{"compound": "C18H12F4MnN2O6", "space_group": "P-1, triclinic", "method": "r2SCAN+rVV10", "bulk modulus [GPa]": 26}
{"compound": "Na8UO6", "space_group": "R-3", "method": "r2SCAN+rVV10", "bulk modulus [GPa]": 30}
{"compound": "TlOsBr6", "space_group": "C2/c, monoclinic", "method": "r2SCAN+rVV10", "bulk modulus [GPa]": 14}
{"compound": "NbRhSn", "space_group": "F-43m, cubic", "method": "r²SCAN", "bulk modulus [GPa]": 170}